DFT results

When gaseous GaFCl2 (name: dichlorofluorogallium) is calculated with ωB97M-V without VV10//ωB97X-D3(BJ) (remark: not checked against measurements), the α_iso (static, electronic) is 7.93 Å3.
We ran r²SCAN on an O atom (bonded to 2 In, 1 Ga and 1 Zn; 3.47 Å from the defect) at an O vacancy holding two H (charge +2; as one H on metal and a hydroxyl; the missing O was bonded to 3 In and 1 Ga; nearest metals Ga at 1.9 Å, In at 2.3 Å, In at 2.4 Å, In at 2.6 Å and In at 3.5 Å) in a-InGaZnO4 (low density, 5.53 g/cc) (remark: such values missed their lab check; a learned potential made the glass; includes a lasting rearrangement of the glass) and found that its nuclear quadrupole coupling constant C_Q of ¹⁷O is 3.76 MHz and its electric-field-gradient (EFG) asymmetry η is 0.41.
We ran r2SCAN+rVV10 on rock salt AlN with Mg on 4.17% of the cation sites and Ti on 4.17% of the cation sites (stress-free, one quasi-random Al44Mg2Ti2N48 cell) (remark: this method missed its lab check) and found that its energy relative to the wurtzite phase is 254.9 meV per formula unit.
When the reaction O-H* + Ru(EtCp)2 → O-Ru(EtCp)* + EtCpH (Ru(EtCp)2 = bis(ethylcyclopentadienyl)ruthenium) at a full inhibitor layer of acetylacetone (enol) (bound by Hacac + OH* → C5H7O2* + H2O; 2.0 per nm²) on amorphous TiO2 with 4.1 OH/nm² (1.46 nm² cell) is calculated with rev-vdW-DF2//r2SCAN+rVV10 (remark: not checked against measurements; from a constrained structure, not a true saddle; one patch of a glass that a learned potential made), the ΔETS (vs. separated reactants) is 1.96 eV, the reaction barrier from the adsorbed state is 2.92 eV and the TS energy on the inhibited surface relative to that on the uninhibited surface, each at its best site is 1.51 eV.
When H interstitial in amorphous In-Ga-O (In:Ga = 1:2) is calculated with DD-PBE0 + transition-state theory with r2SCAN prefactors (remark: a learned potential made the glass; the activation energy is too high, to judge by measurements), the standard deviation over samples of the activation energy of the defect's diffusivity at charge +1, 100 to 400 °C is 0.18 eV.
When a 6-atom W cluster on bare cubic TaN(100), distorted (lowest flat-lying form) is calculated with PBEsol (remark: a soft, vacancy-free slab, unlike the real crystal), the shortest W-W distance in the cluster is 2.48 Å, the shortest distance to a surface N atom is 2.00 Å, the qB(cluster) is 0.54 e, the Hirshfeld-partitioned net spin moment on the supported cluster is 0.0 μB and the adhesion energy relative to the free cluster frozen in its supported geometry (positive = bound) is 20.93 eV.
When the band of the antisymmetric Hf-F stretch of F bonded to two Hf (mixed with the skeletal bend at Hf bonded to five F and O; one mode per cell) on amorphous HfO2 with 6.7 F per nm² (1.2 nm² cell) is calculated with r2SCAN+rVV10 (remark: not checked against measurements; one small patch, and a learned potential made the glass), the infrared band strength per cell for out-of-plane polarisation is 2.6 km/mol.
When the step in which adsorbed CH3NCH2 and adsorbed O react to give adsorbed CH3NCH and adsorbed OH on Ru(0001) is calculated with optB88-vdW//rev-vdW-DF2 (remark: the same calculation in rev-vdW-DF2 missed its lab check), the activation energy Ea (reference: reactants adsorbed separately) is 1.40 eV.
We ran LDA on layered hexagonal GaN alloyed with Zn and Ta (33.3% and 16.7% of the cation sublattice, respectively), flat layers imposed (stress-free, one quasi-random Ga24Zn16Ta8N48 cell) (remark: not checked against measurements) and found that its cell length a is 3.349 Å and its c-axis lattice constant is 4.645 Å.
We ran rev-vdW-DF2 on a 6-atom In cluster on monolayer WSe2 (unreacted with the surface) (remark: the same calculation in r2SCAN+rVV10 missed its lab check) and found that its energy of the heaped or upright form less the flat-lying form is -0.24 eV.
We ran LDA + Landauer transport on the fcc Cu(111) / 4 atomic planes of CsCl-type RuAl(110) / fcc Cu(111) junction (listed from the bottom up, matched at 18:8:18 surface cells, strained by up to 1.6%, close-packed rows parallel, the two leads aligned) (remark: the same calculation in r2SCAN missed its lab check on sharp joins of pure metals; an idealized interface; its magnetic state is unsure) and found that its specific resistance, ↑ spin channel only is 3.41 fΩ m² and its RA_↓ is 3.41 fΩ m².
When a Sn atom (in C4H13N2Sn; bonded to H and 2 N, and to O of the surface) of the adsorbed product of the step O-Sn(NMe2)3* → O-SnH(NMe2)2* + MeN=CH2 (earlier: Sn(NMe2)4 binds at O-H and loses NMe2 as HNMe2) on silanol-terminated SiO2 (α-cristobalite, (101) face) with 4.9 single ≡Si–OH sites per nm² (coverage 0.61 per nm²) is calculated with r2SCAN on r2SCAN+rVV10 geometries (remark: the product may have lower forms), the ground-state Bader charge of Sn is 1.98 e, the QTAIM charge of Sn in the presence of the core hole, including the hole's charge is 2.22 e and the increase in the adsorbate's Bader electron population with the core hole (an overestimate of the charge transfer) is 0.19.
When carbon substituting for nitrogen neighboring a nitrogen-site vacancy (CN–VN) in w-AlN (charge -1, spin 1/2, about Cs symmetry, nucleus: Al with 4 N at 1.87 to 1.89 Å, 5.95 Å from the atom with the most spin) is calculated with HSE06 (remark: the isotropic part lacks core polarization), the smallest-magnitude principal component of A(²⁷Al) is 18.4 MHz, the principal ²⁷Al hyperfine coupling of second-largest magnitude is 18.6 MHz and the ²⁷Al principal hyperfine constant Aii (largest in magnitude) is 23.6 MHz.
When an O atom (bonded to 4 Zn; 3.18 Å from the defect) at interstitial H (charge -1; as a hydroxyl; nearest metals In at 2.4 Å, Zn at 2.5 Å, Zn at 2.6 Å, Zn at 2.8 Å and Zn at 2.9 Å) in amorphous indium zinc oxide with an atomic In:Zn ratio of 1:3 is calculated with r²SCAN (remark: such values missed their lab check; a learned potential made the glass; it may ionize in a larger cell; metals trap two of the electrons, and in HSE06 such forms are almost never as stable as charge +1; includes a lasting rearrangement of the glass), the nuclear quadrupole coupling constant C_Q of ¹⁷O is -2.14 MHz and the electric-field-gradient (EFG) asymmetry η is 0.38.
When near-interfacial H_i defect in an a-HfO2/a-In3GaZn2O8 stack (0.8 Å into the amorphous In3GaZn2O8 from interface 2, bonded to 1 O at charge +1, bonded to 1 In at charge -1, Fermi level at the VBM of amorphous In3GaZn2O8, against H2 molecules) is calculated with HSE06 (remark: one site in one model; not checked against measurements), the E_f (q = +1) is -2.96 eV and the E_f (q = -1) is 4.18 eV.
When Sr3Ag2 [#148] (r2SCAN structure) is calculated with r2SCAN + spin-orbit coupling + Boltzmann transport with a constant mean free path (remark: the same calculation in r2SCAN missed its lab check), the single-band carrier concentration at 295 K from the absolute value of the mean RH is 10.6 ×10²² cm⁻³ and the Hall-effect mobility at 295 K per nm of carrier mean free path is 0.189 cm²/Vs.